Calculated properties

Compound, Space group, Method, Remark, Result, observed
Mo1 Si1 V1, "P-62m, no. 189", MACE-MPA-0 (machine-learned potential), -, elastic stiffness constant C44 69.85 GPa; maximum phonon frequency at Γ (simulation cell) 433.0 cm^-1; ν (Hill average) 0.324; longitudinal acoustic velocity (polycrystalline average) 6.590 km/s; polycrystalline transverse sound velocity 3.362 km/s; elastic Debye temperature θD 463.0 K, -
C1 Ru2 Y1 Zn2, "P4/mmm, no. 123", MACE-MPA-0 (machine-learned potential), -, elastic stiffness constant C44 55.95 GPa; ν (Hill average) 0.315, -
Zr4GaC2P, P-6m2, PET-OMAD-S (machine-learned potential), -, elastic stiffness constant C44 109.5 GPa; ν (Hill average) 0.231, -
ordered InP0.5Sb0.5, "P-3m1, no. 164", PET-OMat-S (machine-learned potential), -, elastic stiffness constant C44 23.38 GPa; ν (Hill average) 0.380; longitudinal acoustic velocity (polycrystalline average) 3.274 km/s; polycrystalline transverse sound velocity 1.442 km/s; elastic Debye temperature θD 165.7 K, -
Cs1 O4 Rb2 Tc1, "I-42m, no. 121", SG4, -, elastic stiffness constant C44 8.14 GPa; maximum phonon frequency at Γ (simulation cell) 781.0 cm^-1; ν (Hill average) 0.340; longitudinal acoustic velocity (polycrystalline average) 3.009 km/s; polycrystalline transverse sound velocity 1.482 km/s; elastic Debye temperature θD 177.7 K, -
Os1 Sb1 Ta1, "F-43m, no. 216", DFT (PBEsol), -, elastic stiffness constant C44 82.61 GPa; ν (Hill average) 0.329; longitudinal acoustic velocity (polycrystalline average) 4.727 km/s; polycrystalline transverse sound velocity 2.389 km/s; elastic Debye temperature θD 296.1 K, -
C1 Cr2 N3 Ti2, "R-3m, no. 166", MACE-MPA-0 (machine-learned potential), -, elastic stiffness constant C44 181.8 GPa; ν (Hill average) 0.252; longitudinal acoustic velocity (polycrystalline average) 8.717 km/s; polycrystalline transverse sound velocity 5.017 km/s; elastic Debye temperature θD 800.6 K, -
ZnSnO3 (zinc metastannate), "R32, no. 155", rigid-ion Morse (force field), -, elastic stiffness constant C44 74.65 GPa; ν (Hill average) 0.296, -
Be1 Hg3 Te4, "I-42m, no. 121", MACE-MPA-0 (machine-learned potential), -, elastic stiffness constant C44 21.78 GPa; ν (Hill average) 0.321; longitudinal acoustic velocity (polycrystalline average) 2.846 km/s; polycrystalline transverse sound velocity 1.462 km/s; elastic Debye temperature θD 151.9 K, -
AlN (aluminum nitride), "P42/mnm, no. 136", DFT (r2SCAN), -, elastic stiffness constant C44 111.7 GPa; ν (Hill average) 0.271; empirically predicted hardness HV 16.33 GPa; longitudinal acoustic velocity (polycrystalline average) 10.46 km/s; polycrystalline transverse sound velocity 5.860 km/s; elastic Debye temperature θD 878.4 K, "AlN (P63mc): Poisson's ratio 0.25 (ceramic, 298 K), longitudinal speed of sound 10.7 km/s (ceramic, density 3.23 g/cm3), transverse speed of sound 6.27 km/s (typical polycrystalline ceramic, density 3.23 g/cm3), Debye temperature 1150 K (298 K); AlN (hexagonal, P63mc): microindentation hardness 12 GPa"
ordered Mg0.25Hg0.75S0.75Se0.25, "R3m, no. 160", DFT (PBEsol), -, elastic stiffness constant C44 13.53 GPa; ν (Hill average) 0.375; longitudinal acoustic velocity (polycrystalline average) 3.432 km/s; polycrystalline transverse sound velocity 1.535 km/s; elastic Debye temperature θD 175.3 K, -
Cs2RbAg3As2, R-3m, PET-MAD-S 1.6+D3(BJ) (machine-learned potential), -, elastic stiffness constant C44 6.92 GPa; maximum phonon frequency at Γ (simulation cell) 232.0 cm^-1; energy relative to the composition-weighted average of Cs3Ag3As2 and Rb3Ag3As2 in their R-3m forms 26.11 meV atom⁻¹; ν (Hill average) 0.386; longitudinal acoustic velocity (polycrystalline average) 2.340 km/s; polycrystalline transverse sound velocity 1.010 km/s, -
Pd1 Pt5 Zn4, "P4/mmm, no. 123", PET-OMat-S (machine-learned potential), -, elastic stiffness constant C44 74.89 GPa; ν (Hill average) 0.346; longitudinal acoustic velocity (polycrystalline average) 4.131 km/s; polycrystalline transverse sound velocity 2.005 km/s; elastic Debye temperature θD 273.2 K, -
Ba1 Ca3 Sr2, "P4/mmm, no. 123", PET-MAD-S 1.6 (machine-learned potential), doubtful: it relaxed to a cell whose proportions differ from the given one's by over 8%, elastic stiffness constant C44 14.80 GPa; ν (Hill average) 0.308, -
Pt1 Rh1 Sc1 Sn1, "I-4m2, no. 119", PET-MAD-S 1.6 (machine-learned potential), -, elastic stiffness constant C44 65.83 GPa; ν (Hill average) 0.358; longitudinal acoustic velocity (polycrystalline average) 4.262 km/s; polycrystalline transverse sound velocity 2.007 km/s; elastic Debye temperature θD 261.8 K, -
Hg2 In3 Li3 Se8, "P-4, no. 81", DFT (PBEsol), -, elastic stiffness constant C44 20.13 GPa; ν (Hill average) 0.340; longitudinal acoustic velocity (polycrystalline average) 3.152 km/s; polycrystalline transverse sound velocity 1.552 km/s; elastic Debye temperature θD 173.9 K, -